Simulation summary

Q: What does r2SCAN+rVV10 give for Nb5Na2O9 (space group P4/mmm, #123) (NM calculation)?
A: The volume is 12.6 Å³ per atom.

Task: estimate the r2SCAN+rVV10 result for a ZrGe2O6(3 1 1) slab (space group Pbcn, #60).
Answer: ionization potential 7.38 eV

Task: estimate the PBEsol result for TaNbC2 (space group R-3m).
Answer: shear modulus 226 GPa and Young's modulus 552 GPa

Task: estimate the r2SCAN result for B20 RuGe (space group P213).
Answer: electronic permittivity by r2SCAN 42.95